Computed values

Crystal; Space group; Method; Unsigned quadrupole coupling constant (QCC) of Cr [MHz]; Highest NQR transition frequency for Cr [MHz]; V_zz(C) [×10²¹ V/m²]; EFG asymmetry (C); V_zz(P) [×10²¹ V/m²]; EFG asymmetry (P)
ZrCr2CP; Cmcm, orthorhombic; DFT-r2SCAN; 9.58; 5.02; -3.15; 0.32; 3.73; 0.05